Compound  Space group  Case  Method  Remark  Result
La4Bi3  I-43d  (100) surface  DFT-r2SCAN  on the Bi side of (100), next to La  barrier to splitting adsorbed H2 in r2SCAN 0.02 eV; transition-state energy for splitting H2 in r2SCAN -0.14 eV; energy of H2's fragments side by side in r2SCAN -1.23 eV
tetragonal BaCu9Si4 (barium copper silicide)  I4/mcm  (001)-oriented surface  DFT-r2SCAN  on (001), next to Cu  barrier to splitting adsorbed H2 in r2SCAN 0.50 eV; barrier to splitting gaseous H2 in r2SCAN 0.435 eV; transition-state energy for splitting H2 in r2SCAN 0.43 eV
orthorhombic Ti3CSe  Cmcm  (010)-oriented surface  DFT-r2SCAN  on the first side of (010), next to Ti  barrier to splitting adsorbed H2 in r2SCAN 0.09 eV; energy of H2's fragments side by side in r2SCAN -1.70 eV; transition-state energy for splitting H2 in r2SCAN -0.35 eV
tetragonal ordered Mg0.25Zn0.75Se  I-42m  (102)-oriented surface  DFT-r2SCAN  on (102), next to Se and Zn  barrier to splitting adsorbed H2 in r2SCAN 1.38 eV; barrier to splitting gaseous H2 in r2SCAN 1.258 eV; energy of H2's fragments side by side in r2SCAN 1.21 eV; transition-state energy for splitting H2 in r2SCAN 1.26 eV
monoclinic Nb-W-Mo compound Nb3WMo  C2/m  (20-1)-oriented surface  DFT-r2SCAN  on (20−1), next to Nb  barrier to splitting adsorbed H2 in r2SCAN 0.01 eV; transition-state energy for splitting H2 in r2SCAN -0.28 eV
tetragonal HfZr4N4 (hafnium zirconium nitride)  I4/m  (001)-oriented surface  DFT-r2SCAN  on (001), next to Zr  barrier to splitting adsorbed H2 in r2SCAN 0.47 eV; barrier to splitting gaseous H2 in r2SCAN 0.287 eV; transition-state energy for splitting H2 in r2SCAN 0.29 eV
Li2CuCoO4  Imma  (110) surface  DFT-r2SCAN  on (110), next to Co and O  barrier to splitting adsorbed H2 in r2SCAN 0.34 eV; barrier to splitting gaseous H2 in r2SCAN 0.23 eV; energy of H2's fragments side by side in r2SCAN -0.74 eV; transition-state energy for splitting H2 in r2SCAN 0.23 eV
monoclinic Sc4SiTe3  P2/c  (10-1)-oriented surface  DFT-r2SCAN  on (10−1), next to Sc and Si  barrier to splitting adsorbed H2 in r2SCAN 0.57 eV; barrier to splitting gaseous H2 in r2SCAN 0.359 eV; energy of H2's fragments side by side in r2SCAN 0.29 eV; transition-state energy for splitting H2 in r2SCAN 0.36 eV